Calculated properties

crystal; case; theory; result
GeSb2Te4; ultrathin sheet, uniaxially strained in-plane by +1%, normal to a shortest lattice vector, remaining dimensions unchanged; DFT-r2SCAN; "energy difference ΔE with respect to the unstrained lattice 0.540 meV per atom; uniaxial stress (tension positive) 0.889 N/m"
hexagonal K3Sb; pressure: 1 GPa; DFT-r2SCAN; dilatation ΔV/V -6.363 %